We ran r2SCAN on O-site H in scheelite-type yttrium vanadate (12.5% H-doped) and found that its total magnetic moment per cell is 1 μB and its maximum spin magnetic moment on a single atom is 0.765 μB.
We ran PBEsol on neutral Ca on the Co site in Co₄LaCa (space group F4̄3m, #216) (24-atom supercell, elemental reference states) and found that its formation energy is 2.22 eV.
We ran PBEsol on Cr₂SrKRbO₈ (space group R3m, #160) and found that its average electron effective mass is 2.70 mₑ.
We ran HSE06 on the (010) Ga₂Pt₄Ca₃ surface (space group C2/m, #12) (4.2 Å thick) (remark: doubtful: it includes the strain energy of another functional's geometry) and found that its surface energy γ is 1.01 J/m².
We ran r2SCAN+D3(BJ)-ATM on Cl substituting for Se (site 2 of 3) in Hf4S3Se3Te2 (space group Cm) (1 in 6) and found that its mean density of states in a window of roughly ±0.4 eV centred on E_F is 0.256 states/eV per atom.
When the (112̄0) ordered Hg₀.₈Zn₀.₂Se₀.₄Te₀.₆ surface (space group R3m, #160) (8.9 Å thick) is calculated with r2SCAN, the theoretical minimum direct band gap is 1.067 eV.
We ran r2SCAN on Sb₄TeSe₃Br₄ (space group P3m1, #156) and found that its average electron effective mass is 0.32 mₑ.
When Ag-site Pt (site 6 of 6) in CuAg₂ (space group P3m1, #156) (1/24 substitution) is calculated with PBEsol, the substitution energy is -0.33 eV.